Computed values

PBEsol on HSE06 geometries run on wurtzite AlN in P63mc, B on Al's site next to Y on Al's site, charge +1, spin 1/2, about Cs symmetry, nucleus: Al with 4 N at 1.85 to 1.91 Å, 1.91 Å from the atom with the most spin, mean of 2 alike (remark: the sign means little, as η is near 1) finished: quadrupole coupling constant CQ(²⁷Al) = 4.27 MHz
r²SCAN+rVV10 run on mono-Cl-terminated Si(111), one Cl per top-layer Si, etch step (*Si)3SiCl + H(g) → (*Si)2SiHCl + *Si• (H• breaking the Si-Si back bond), 1.15 nm² cell finished: zero-point correction to the adsorption energy before reaction = 0.03 eV, ΔZPE of reaction (separated reactants → product) = 0.21 eV
r2SCAN run on amorphous oxide with a metal composition of In:Ga:Zn = 5:1:6, O atom (bonded to 1 In and 3 Zn; 3.55 Å from the defect) at an O vacancy (charge 0; the missing O was bonded to 3 In and 1 Zn; nearest metals Zn at 1.6 Å, In at 2.1 Å, In at 2.3 Å, In at 2.8 Å and In at 2.9 Å) (remark: not checked against measurements; a learned potential made the glass; with the core hole its sign may differ) finished: initial-state contribution to the O 1s binding energy shift from the average over O atoms in the defect-free film = -0.12 eV, initial-state O 1s core-level binding energy shift relative to the same atom in the defect-free structure = -0.03 eV
LC-ωPBE-D3(BJ)/SMD//B3LYP-D4 run on aqueous-phase oxidative attack of H2SO5 on the Ge–Ge bond of a Ge(GeH3)2(OH)-GeH3 cluster representing germanium, 3 further explicit waters, etchant at 1 mol/L, its parts already together, one-step oxidation (remark: this method missed its lab check; B3LYP-D4 and ωB97M-V disagree, so the saddle may be misplaced; ωB97M-V's barriers for Ge and SiGe are far above those from measured etch rates) finished: effective activation Gibbs energy at 25 °C (maximum rise above the lowest preceding minimum, reactants included) = 129.1 kJ/mol, log10(k_Eyring/s⁻¹) per bond at 25 °C with 1 mol/L pre-associated etchant = -9.8
rev-vdW-DF2 run on Cu(P(CH3)3)(acac) adsorbed on Al-terminated θ-CuAl2(001) precovered with 5.5 C2H5 per nm², 1.83 nm² cell, acac: acetylacetonate (remark: this method missed its lab check on clean surfaces; the surface itself rearranges; an adsorbed state may be short-lived; it may split as it lands) finished: adsorbate binding energy (negative = attractive) = -0.80 eV
PBEsol + Landauer transport run on Ag-doped Σ5 (001) twist grain boundary of bcc Mo, substituting for Mo, 1.01 solute atoms per nm² (remark: the same calculation in r2SCAN missed its lab check on pure metals' clean boundaries; may not be converged) finished: segregation-induced change in GB specific resistance = 0.010 fΩ m², area-specific resistance = 1.08 fΩ m², average probability of electron reflection = 57.8 %, area-normalized Landauer conductance = 0.5371 ×10¹⁵ S/m²
RPBE-D3(0) on r²SCAN+rVV10 geometries run on one N atom on free-standing graphene with a divacancy whose 4 rim atoms each carry one H (remark: barely checked against measurements; a lower state that displaces an atom of the sheet isn't counted) finished: adsorption energy at the most favorable site (isolated-atom reference, positive if exothermic) = 1.60 eV, energy relative to ½ N2, at its deepest site = 3.43 eV, deepest-site energy with respect to the adsorbed atom on the undefected layer = -0.94 eV
PBEsol run on cobalt metal (10-11) surface in P6_3/mmc, No. 194, 16.9 Å slab, relaxed in the 1×1 cell, cut between atomic planes 1.56 Å apart, for the Co atom 2.12 Å below the outermost atom finished: outward displacement from the ideal bulk position = 0.02 Å, in-plane shift Δr∥ from the bulk lattice site = 0.01 Å, QTAIM atomic charge = 0.02 e, closest Co–Co separation = 2.38 Å, local magnetic moment = 1.67 μ_B
r2SCAN run on 4H-carborundum, missing Si atom adjacent to an interstitial F atom, 4H polytype, charge -3, on the Si site with 4 C at 1.88 to 1.89 Å (remark: such values missed their lab check) finished: initial-state shift in C 1s core-electron binding energy (ΔCEBE) from its perfect-crystal value, for a single atom 1.4 Å from the defect center = 0.36 eV, initial-state C 1s ΔBE referenced to the defect-free host (1 atom, distance to defect center 2.5 Å, algebraic minimum over 2 nonequivalent sites at that distance) = -2.96 eV, C 1s BE(defective) − BE(pristine), initial state only, single atom, higher-valued of 2 kinds of site at 2.5 Å from the defect centre = -2.81 eV, initial-state shift in C 1s core-electron binding energy (ΔCEBE) from its perfect-crystal value, for a single atom 2.6 Å from the defect center = -2.93 eV, initial-state chemical shift of the Si 2p binding energy with respect to the defect-free host, averaged over 2 atoms located 2.6 Å from the center of the defect = -1.08 eV, initial-state shift in Si 2p core-electron binding energy (ΔCEBE) from its perfect-crystal value, for a single atom 2.7 Å from the defect center = -1.07 eV
LAK on r²SCAN geometries run on amorphous oxide with a metal composition of In:Ga:Zn = 2:3:1, metal with a share of the trapped electrons at an O vacancy (charge 0) (remark: such values missed their lab check; a learned potential made the glass; some sites include a lasting rearrangement of the glass) finished: mean abs(C_Q) of ⁷¹Ga for 32 sites with Ga as that atom = 19.5 MHz, lowest gallium-71 quadrupolar coupling magnitude C_Q across 32 sites where the atom is gallium = 4.9 MHz, max abs(C_Q) of ⁷¹Ga for 32 sites with Ga as that atom = 40.8 MHz, 1σ width of the distribution of ⁷¹Ga quadrupolar coupling magnitudes C_Q over 32 sites where that atom is gallium = 8.0 MHz, mean magnitude of the ⁷¹Ga quadrupole coupling constant C_Q over the 29 sites bonded to 3 O = 19.6 MHz, mean magnitude of the ⁷¹Ga quadrupole coupling constant C_Q over the 3 sites bonded to 4 O = 18.3 MHz
PBEsol + non-self-consistent spin-orbit coupling on rescaled r²SCAN geometries run on Ta2N in P-3m1, free-standing 3.92 nm thick (0001) film, 24 atomic layers, both faces Ta-terminated and cut 1.26 Å above the next N layer, 300 K, current along [1-100] (remark: not checked against measurements) finished: ballistic electrical conductance per unit width with a rigid -0.2 eV shift of the Fermi level = 29.4 G₀/nm, ballistic electrical conductance per unit width with a rigid -0.1 eV shift of the Fermi level = 25.0 G₀/nm, ballistic electrical conductance per unit width with a rigid +0.1 eV shift of the Fermi level = 27.5 G₀/nm, ballistic electrical conductance per unit width with a rigid +0.2 eV shift of the Fermi level = 27.7 G₀/nm
rev-vdW-DF2//r²SCAN+rVV10 run on otherwise bare GaN(10-10), reaction CH3* + H* → CH4(g) (recombinative desorption) at two bonded surface atoms (In-CH3 and N-H), 1.32 nm² cell (remark: not checked against measurements) finished: reaction energy to the separated products = 1.72 eV, energy change of reaction up to the adsorbed products = 1.51 eV, energy needed to release the adsorbed product into the gas phase = 0.21 eV